Calculations on a neutral Nb-on-Ta antisite (Nb_Ta) in TiTa₂NbC₄ (space group P4/mmm) (32-atom supercell) with r²SCAN yield a N(E) within ~0.4 eV of E_F of 0.310 states/eV per atom.